Calculated properties

formula  symmetry  experiment  method  bulk modulus [GPa]
AlHfPd<sub>2</sub>  P4/mmm, #123  -  GGA-PBEsol  165
perovskite magnesium metagermanate  Pnma, #62  bulk modulus = 229 GPa (perovskite)  rigid-ion Morse (force field)  219
MgCdAl4O8  F-43m  -  GGA-PBEsol  188
NaSnAlF6  P1  -  GGA-PBEsol  21
Au<sub>4</sub>GeBi<sub>2</sub>S  I4/mmm, #139  -  GGA-PBEsol  99
Ta<sub>6</sub>CN<sub>5</sub>  R32, #155  -  GGA-PBEsol  351
Zn<sub>6</sub>SeTe<sub>5</sub>  Pmm2, #25  -  Stillinger-Weber (force field)  59
RbTaSI<sub>3</sub>Cl  P1, #1  -  r²SCAN  7
Ta<sub>2</sub>Hf<sub>5</sub>  I4/mmm, #139  -  GGA-PBEsol  123
MgCd<sub>2</sub>ZnO<sub>4</sub>  Pm, #6  -  MACE-MPA-0 (machine-learned potential)  103
AlInSi<sub>2</sub>O<sub>7</sub>  C2, #5  -  r²SCAN  184
Pb<sub>3</sub>SnSeTe<sub>3</sub>  P4/mmm, #123  -  GAM  32
SrScZn<sub>4</sub>  Pmmm, #47  -  GGA-PBEsol  54
Na<sub>6</sub>OS<sub>2</sub>  P-3m1, #164  -  SevenNet-l3i5+D3(BJ) (machine-learned potential)  36
LuZrN2  R-3m  -  MACE-MPA-0 (machine-learned potential)  213
NbNi<sub>5</sub>  Cmmm, #65  -  GGA-PBEsol  230